Rb2KInI2Br2 [P2/m] by hybrid DFT (HSE06) → formation energy per atom -1.51 eV atom⁻¹
WReS3Te [P3m1] by rVV10 → volume 20.0 A^3/atom